Calculated properties

At the r²SCAN level, the (10-13) surface of AcCuGe [P63/mmc] shows a surface energy per unit area of 1.15 J/m2.
According to r²SCAN+rVV10, the (01-13) face of Cd2OCl2 [P-3m1, No. 164] has a surface energy per unit area of 0.22 J/m2.